1. trigonal Nb5N4 (space group P31m, trigonal): r²SCAN formation energy -1.20 eV per atom
2. orthorhombic Y4MnN5 (space group Pmmm, orthorhombic): r²SCAN volume 13.6 Å^3/atom
3. triclinic Ti2Se5 (space group P-1, triclinic): r2SCAN+rVV10 formation energy -1.11 eV per atom
4. CoNiPd4Si3 (space group Amm2): PBEsol (remark: the magnetic order is undecided) net magnetic moment μ 0.06 Bohr magnetons per atom
5. tetragonal Fe2Ni2Ir (space group P42/mnm, tetragonal): r²SCAN theoretical E_gap 0.00 eV
6. monoclinic K2Ti5Te8 (space group Pm, monoclinic): r²SCAN (remark: the magnetic order is undecided) net magnetic moment μ 0.40 Bohr magnetons per atom
7. (110)-oriented cubic TiTaCo6 surface (space group Fm-3m, cubic), spin polarisation off: PBEsol surface energy 3.26 J/m2
8. cubic Rb2LuIrO6 (space group Fm-3m, cubic): r²SCAN formation energy -1.84 eV per atom
9. monoclinic Ba2SmMgN3 (space group P21/m, monoclinic): r²SCAN formation energy -0.96 eV per atom
10. orthorhombic La2SiN2S2 (space group C2221, orthorhombic): r2SCAN+rVV10 (remark: the magnetic order is undecided) net magnetic moment μ 0.03 Bohr magnetons per atom
11. orthorhombic V(AsO4)F (space group P212121, orthorhombic): r2SCAN+U+rVV10 formation energy -2.00 eV per atom
12. orthorhombic Lu2SnO4 (space group Pmmn, orthorhombic): r2SCAN+rVV10 density 8.37 g/cm^3, energy relative to competing phases 185 meV per atom, cohesive energy 6.47 eV per atom
13. orthorhombic Cr2MoO6 (space group Pbcn, orthorhombic): r2SCAN+U formation energy -2.12 eV per atom
14. calcite-type vanadium(III) borate (space group R-3c, rhombohedral), double counting: following, bands: pbesol, kelvin: 600: PBEsol+DMFT at 600 K with no U on the anions magnetic-ion character at the poorer band edge in DMFT, set to 0 if gapless or if a wide band determines the gap 86 %
15. hexagonal VCuSi (space group P-62m, hexagonal): r²SCAN volume 12.9 Å^3/atom
16. CoInSn2 (space group Immm): r²SCAN density 7.90 g/cm^3, energy relative to competing phases 108 meV per atom, cohesive energy 3.31 eV per atom, density of states at the Fermi energy 0.53 per eV per atom